{"compound": "AlN", "space_group": "P42/mnm", "system": "In substituting for Al, 1 in 32", "method": "LDA", "calculated widest DOS gap near the Fermi level EF [eV]": 3.644, "calculated electronic gap between occupied and empty levels [eV]": 3.644, "experiment": "undoped AlN (wurtzite, P63mc): band gap = 6.2 eV (298 K)"}
{"compound": "Ca3Al3Si2TaO14", "space_group": "P321", "method": "RS-DDH", "calculated widest DOS gap near the Fermi level EF [eV]": 7.841, "calculated electronic gap between occupied and empty levels [eV]": 7.841}
{"compound": "chalcopyrite CdSnAs2", "space_group": "I-42d", "system": "Zr substituting for Sn, 1 in 8", "method": "HSEsol", "calculated widest DOS gap near the Fermi level EF [eV]": 0.643, "calculated electronic gap between occupied and empty levels [eV]": 0.643, "experiment": "undoped CdSnAs2 (chalcopyrite, I-42d): band gap = 0.26 eV"}
{"compound": "rhombohedral Zn2GeO4 (zinc orthogermanate)", "space_group": "R-3, rhombohedral", "system": "neutral O monovacancy (V_O) (site 3 of 4), cell size N_atoms = 42", "method": "r2SCAN", "calculated widest DOS gap near the Fermi level EF [eV]": 2.357, "calculated electronic gap between occupied and empty levels [eV]": 2.357, "experiment": "undoped Zn2GeO4 (R-3): band gap = 4.68 eV"}